According to DFT (PBE), cubic PbVO3 in Pm-3m has a density of 8.59 g cm⁻³, a ΔE vs. competing phases of 115 meV/atom, a cohesion energy of 5.39 eV atom⁻¹ and a density of states at the Fermi level of 0.42 per eV per atom.
According to DFT (PBEsol), FeSc5Ge2 in I4/mcm has a density of 4.72 g cm⁻³ and a density of states at the Fermi level of 0.83 per eV per atom.
At the r2SCAN meta-GGA level, Ra3BaCo4O12 in Pmm2 shows an average volume per atom of 13.6 Å3/atom.
At the DFT (PBE) level, L21 TiFe2Sb shows a density of 8.40 g cm⁻³, a ΔE vs. competing phases of 18 meV/atom, a cohesion energy of 4.70 eV atom⁻¹ and a density of states at the Fermi level of 0.34 per eV per atom.